DFT results

* NiSi [Pnma, No. 62], freestanding nanowire (growth direction [100], diameter 0.77 nm), 20-atom Ni₁₀Si₁₀ repeat unit, axial transport at 300 K: RPBE on rescaled r2SCAN geometries (remark: not checked against measurements; partly reconstructed from the ideal cut) Sharvin conductance at a Fermi-level offset of -0.2 eV 2.76 G₀, Sharvin conductance at a Fermi-level offset of -0.1 eV 1.75 G₀, Sharvin conductance at a Fermi-level offset of +0.1 eV 2.97 G₀, Sharvin conductance at a Fermi-level offset of +0.2 eV 2.77 G₀
* Al₃Ti [I4/mmm, No. 139], freestanding nanowire (growth direction [100], diameter 0.46 nm), D022 structure, 4 atoms per repeat, as Al3Ti, 300 K, current along the wire: RPBE on rescaled r2SCAN geometries (remark: not checked against measurements; functionals differ widely on its moments) Sharvin conductance at a Fermi-level offset of -0.2 eV 2.15 G₀, Sharvin conductance at a Fermi-level offset of -0.1 eV 1.82 G₀, Sharvin conductance at a Fermi-level offset of +0.1 eV 1.46 G₀, Sharvin conductance at a Fermi-level offset of +0.2 eV 2.07 G₀